Simulation summary

| Formula | Space group | Functional | Minimum Au–Zn interatomic distance [Å] | Minimum Ca–Au interatomic distance [Å] |
|---|---|---|---|---|
| Zn4Au2Ca | P4_2/mnm | r²SCAN | 2.60 | 3.09 |